First-principles data

molybdenum phosphide (MoP) in P-6m2, fluorine trapped by the phosphorus vacancy, F next to 6 Mo and 1 P by RPBE on rescaled r²SCAN geometries (remark: not checked against measurements) → binding energy E_b between the vacancy and the F interstitial (zero-point vibrations omitted, positive if binding is favourable) 2.86 eV, trapping energy of interstitial fluorine at the vacancy (positive if trapping is favourable, including r2SCAN zero-point energy) 2.90 eV
vanadium disilicide (VSi2) in P6222, fluorine trapped by the vanadium vacancy, F next to 3 Si by RPBE on rescaled r²SCAN geometries (remark: not checked against measurements) → binding energy E_b between the vacancy and the F interstitial (zero-point vibrations omitted, positive if binding is favourable) 2.60 eV, trapping energy of interstitial fluorine at the vacancy (positive if trapping is favourable, including r2SCAN zero-point energy) 2.63 eV